First-principles data

HSE06 on r2SCAN geometries predicts that an O atom (bonded to 3 Ga; 3.17 Å from the defect) at an O vacancy holding two H (charge +2; as one H on metal and a hydroxyl; the missing O was bonded to 3 Ga; nearest metals Ga at 1.8 Å, Ga at 1.8 Å, Ga at 2.3 Å, Ga at 2.9 Å and Ga at 3.3 Å) in am-Ga₂O₃ (remark: such values missed their lab check; a learned potential made the glass) has a ¹⁷O C_Q of 5.72 MHz.